DFT results

compound, space group, case, method, remark, result
Ag5F6(0 1 0), "C2/m, #12", 9.7 Å film, DFT-HSE06, -, electron work function 6.2 eV
NbAu2(10-10), "P6/mmm, #191", 16.0 Å film, DFT-HSE06, doubtful: it includes the strain energy of another functional's geometry, surface energy 2.1 J m-2
YGa3Al2(11-20), "P-3m1, #164", 9.0 Å film, DFT-r2SCAN, -, theoretical band-gap energy 0.0 eV
CoRuPt2Ni3, Imm2, -, DFT-HSE06, doubtful: the cell isn't fully relaxed, formation enthalpy -0.2 eV/atom
CuCd2AlSe4, "I-4, #82", -, MACE-MPA-0 (machine-learned potential), -, bulk modulus 49 GPa
PbSnS2(0 1 0), "Pmmn, #59", 8.8 Å film, DFT-HSE06, -, EA 3.3 eV
Zn3TeSe2, "I2_12_12_1, #24", -, DFT-r2SCAN, -, D_calc 5.976 g/cm^3; nearest-neighbor distance averaged over all atoms 2.532 Å; a-axis length 4.113 Å; cell length b 7.003 Å; unit-cell edge length c 18.59 Å; mean Te–neighbor distance (4 nearest neighbors) 2.651 Å
GeTe2, I-42d, "(110) surface, 12.4 Å film", DFT (LDA), -, ionisation energy 5.1 eV
Ti2NbSi6, "C222, #21", -, MACE-MPA-0 (machine-learned potential), -, bulk modulus 191 GPa
La4RuIr(0 1 0), "Cmmm, #65", 14.2 Å film, DFT-HSE06, -, average DOS within approximately ±0.2 eV of the Fermi level 0.501 states/eV per atom
Na2Li2RuO4, C2/m, "Zn substituting for Li, 1 in 6", r2SCANh, not the ground state, theoretical energy of the lowest unoccupied state relative to the highest occupied state 0.387 eV; net spin magnetic moment per cell 5 μ_B; maximum site-projected spin moment 1.178 μ_B
HfTiNiSi2, I-4m2, "(100) surface, 3.8 Å film", PET-OMat-S+D3(BJ) (machine-learned potential), -, surface energy 2.2 J m-2